Q: What does PBE give for SnBi2CaO6 in R-3 (+0.75% equibiaxial strain in (0001)) (remark: doubtful)?
A: The hole effective mass (harmonic mean over directions) is 4.489 m_0.

Q: What does BLYP give for TaNbCo4 in R-3m (no spin)?
A: The N(E) within ~0.4 eV of E_F is 1.468 states/eV per atom.